Simulation summary

| formula | system | theory | remark | per-cell infrared absorption intensity summed over x and y in the surface plane [km/mol] |
|---|---|---|---|---|
| α-cristobalite SiO2(101) with 4.9 single silanols per nm² | band of the Si-O stretch of OH bonded to Si (mixed with the bend of OH bonded to Si; motion of the slab's own bonds; 5 modes per cell) at the reacting site before the step O-H* + HfCl4 → O-HfCl3* + HCl, 1.6 nm² cell | PBEsol | not checked against measurements; rough, from few k-points | 720 |
| (110)-oriented silicon with hydrogen surface termination outside the reaction site | band of the bend of SiH bonded to three Si (4 modes per cell) at the reacting site before the step Cl* + H* → HCl(g) (at two bonded surface atoms (Ge-Cl and Ge-H)), cell area 1.3 nm² | PBEsol | not checked against measurements; rough, from few k-points | 870 |